Simulation summary

clean RuAl(110) surface, C atom (in C8H12Pt; bonded to H and 2 C, and to Ru of the surface; C-C 1.46 to 1.47 Å, C-surface Ru 2.16 Å) of reacted Pt(MeCp)Me3 (split into C8H12Pt (on Al and Ru), CH3 (on Al and Ru) and H (on Ru)), adsorbate coverage of 1.00 per nm² by r2SCAN ΔSCF on r2SCAN+rVV10 geometries (remark: its lab check passed, but had no case like this; other products may be lower) => binding energy Eb of the carbon 1s level with respect to the Fermi energy after calibration to one experimental line 284.42 eV
clean (110) surface of molybdenum, C atom (in C8H24N4Ta; bonded to 3 H and N; one of 8 alike) of the adsorbed product of the step Ta(NMe2)5 → Ta(NMe2)4* + NMe2*, adsorbate coverage of 0.89 per nm² by r2SCAN ΔSCF on r2SCAN+rVV10 geometries (remark: its lab check passed, but had no case like this; the product may have lower forms; the hole is probably overscreened in this small cell; a charge-transfer final state, so the main line may lie higher) => binding energy Eb of the carbon 1s level with respect to the Fermi energy after calibration to one experimental line 286.60 eV
F-terminated α-cristobalite SiO2(101) (4.9 F/nm²), C atom (bonded to H and 2 C; one of 3 alike) of intact adsorbed pyridine, adsorbate coverage of 0.61 per nm² by r2SCAN ΔSCF on r2SCAN+rVV10 geometries (remark: its lab check passed, but had no case like this) => C 1s core ionization energy (relative to the vacuum level of the surface with no adsorbate, calibrated using one experimental peak) 291.69 eV
Ru(0001)-p(2×2)-O (θ = 1/4, hcp sites), C atom (bonded to 3 H, and to Ru of the surface) of intact adsorbed AlMe3, adsorbate coverage of 0.99 per nm² by RPBE ΔSCF on r2SCAN+rVV10 geometries (remark: its lab check passed, but had no case like this; partly dissociated, with a bond stretched by over 18%; at best metastable, as a reacted form is lower) => binding energy Eb of the carbon 1s level with respect to the Fermi energy after calibration to one experimental line 283.78 eV
OH-terminated amorphous HfO2 (6.7 OH nm⁻²), C atom (bonded to 3 H and C) of intact adsorbed EtI, adsorbate coverage of 0.84 per nm² by PBEsol ΔSCF on r2SCAN+rVV10 geometries (remark: its lab check passed, but had no case like this; one small patch, and a learned potential made the glass) => C 1s core ionization energy (relative to the vacuum level of the surface with no adsorbate, calibrated using one experimental peak) 289.82 eV
hydrogen-passivated Si(100)-2×1 surface with a single H on every dimer atom, C atom (in C4H10AlO; bonded to 3 H and Al) of the adsorbed product of the step Si-H* + AlMe2(OiPr) → Si-AlMe(OiPr)* + CH4, adsorbate coverage of 0.85 per nm² by r2SCAN ΔSCF on r2SCAN+rVV10 geometries (remark: its lab check passed, but had no case like this; the product may have lower forms) => C 1s core ionization energy (relative to the vacuum level of the surface with no adsorbate, calibrated using one experimental peak) 288.37 eV